Simulation summary

According to r²SCAN, Na2ZnPbSn4 in Cc has a cohesive energy E$_c$ of 2.58 eV atom⁻¹. According to r²SCAN+rVV10, InAl4N5 in P21 has a cohesive energy E$_c$ of 5.51 eV atom⁻¹.